Simulation summary

According to r²SCAN, CsMg2Zn2As3 (Pmmm) has a conduction-band effective mass of 0.17 mₑ.
At the DD-RSH-CAM level, ScLaGeN2O2 (No. 156) shows a calculated E_gap of 3.01 eV.
At the optPBE-vdW level, PdLaCu (No. 189) shows a mean density of states in a window of roughly ±0.2 eV centred on E_F of 0.554 states/eV per atom.
At the PET-OMAD-S (machine-learned potential) level, ordered BaInAs0.25P0.75 (No. 6) shows a formation energy per atom of -0.79 eV/atom.